Calculated properties

r2SCAN meta-GGA run on RbMgCoF6 (space group Imma) finished: net magnetic moment μ = 0.00 μ_B/atom